First-principles data

Crystal & Symmetry & System & Functional & Result & experimental value \\
\hline
Sr3BN3 & No. 123 & temperature: 900, bands: hse06, carriers: electrons, doping: 19 & AMSET without the carriers' screening of phonons (r²SCAN's bands fitted to HSE06's, with spin-orbit coupling) & μe (AMSET, 900 K) 10 cm²/Vs; μe (AMSET, 900 K, second-best axis) 8 cm²/Vs; fraction of electron scattering due to polar phonons in the pure crystal at 900 K 99 %; electron POP scattering rate at 900 K (undoped crystal) 444.4 per ps; electron mobility at n = 10¹⁹ cm⁻³ and 900 K (AMSET) 10 cm²/Vs; electrical conductivity σ calculated with AMSET for 10¹⁹ cm⁻³ electron doping at 900 K 16 S/cm & - \\
Ca2BaP2 & No. 164 & - & r²SCAN+rVV10 & E_f -1.4 eV/atom & - \\
β-FeB4O7 & - & - & r²SCAN+U & modulus of rigidity 122 GPa; Young's modulus 310 GPa & - \\
sulvanite VCu3S4 & No. 215 & - & r2SCAN & density 3.95 g/cm3; energy above the lowest-energy combination of other phases -122 meV per atom; cohesive energy 4.24 eV/atom & density = 3.86 g/cm³ (sulvanite) \\
Ba3Be4Si4B4O21 & P21 & - & r2SCAN & static dielectric constant ε0 9 & - \\
chalcopyrite ZnSiSb2 & - & - & r²SCAN+rVV10 & theoretical Eg^dir 1.03 eV & - \\
WAl2SiON4 & No. 156 & - & r²SCAN+rVV10 & lattice thermal conductivity along the a axis at 300 K from the Boltzmann transport equation with r2SCAN 178.83 W m-1 K-1; lattice contribution to the thermal conductivity along b at 300 K (Boltzmann transport, r2SCAN meta-GGA) 178.83 W m-1 K-1; c-axis phonon thermal conductivity κph at T = 300 K (Boltzmann transport equation, r²SCAN meta-GGA) 4.35 W m-1 K-1; phonon mean-free-path at a normalised accumulated thermal conductivity of 0.5 at 300 K (Peierls–Boltzmann equation, r²SCAN) 127.9 nm; mean κ_lat at 300 K with no phonon–isotope scattering (r2SCAN phonon BTE) 125.50 W m-1 K-1; proportion of heat-carrying phonon scattering due to four-phonon interactions in an r2SCAN BTE calculation at 300 K 1.3 % & - \\
Zn5V & No. 65 & - & r2SCAN & theoretical bandgap energy 0.0 eV & - \\
NaInBiSb3 & Pnma & temperature: 600, bands: hse06, doping: 19 & Boltzmann transport at a constant relaxation time (r²SCAN's bands fitted to HSE06's, with spin-orbit coupling) & Seebeck coefficient at 600 K and a hole concentration of 10¹⁹ cm⁻³ in the constant relaxation time approximation 356 μV/K; hole conductivity effective mass at 600 K and a carrier concentration of 10¹⁹ cm⁻³ 0.61 m_0; complexity factor at 600 K under 10¹⁹ cm⁻³ hole doping 1.9; power factor S²σ at optimal hole doping at 600 K for a relaxation time of 10 fs 15.0 μW/(cm K²); maximum p-type power factor along the best axis at 600 K (τ = 10 fs) 35.7 μW/(cm K²); ratio of the maximum p-type power factor along the best axis to the worst-axis power factor at the same carrier concentration and 600 K 14.3 & - \\
Al6C5 & R-3c & (11-23) surface & r2SCAN & WF 3.8 eV & - \\
SC16 GaAs & - & - & r²SCAN+rVV10 & density 5.77 g/cm3; energy above the lowest-energy combination of other phases 150 meV per atom; cohesive energy 3.34 eV/atom; density of states at the Fermi level 0.00 per eV per atom & GaAs (F-43m): density = 5.32 g/cm³ (semi-insulating), cohesive energy = 3.26 eV per atom \\
Bi2Te3·4H2O & Cm & - & HSE06 with spin-orbit coupling & single-axis share of the spin texture at the conduction band minimum in HSE06 61 %; CBM spin splitting (HSE06) 13 meV; bandgap calculated using HSE06 with SOC 0.42 eV; HSE06 spin splitting at the valence band maximum 79 meV; coefficient of the k-linear term in the conduction-band-edge spin splitting calculated with HSE06 0.70 eV Å; overall uniaxial spin fraction at the conduction band minimum in HSE06 61 % & - \\
AlNi2Si & No. 225 & - & r2SCAN & logarithmic average phonon frequency ω_log in r2SCAN 18.2 meV; London magnetic penetration depth of the defect-free crystal from r2SCAN 34 nm; r2SCAN superconducting coherence length in the clean limit 3516 nm; λ⟨ω²⟩ (r2SCAN) 197 meV²; depairing critical current density in the clean limit 2 MA/cm² & - \\
Ba4NiO5 & P4/nmm & - & r²SCAN+U & wavenumber of the softest optical phonon 31 cm^-1 & - \\
CrAl3Ca4SiBO14 & No. 1 & - & r²SCAN+U & density 3.19 g/cm3; energy above the lowest-energy combination of other phases 42 meV per atom & - \\
kesterite ZnAg2GeSe4 & - & - & HSE06 & theoretical bandgap energy 1.2 eV & - \\